1. SrPdAl3 (I4mm): DFT-r2SCAN bulk modulus 74 GPa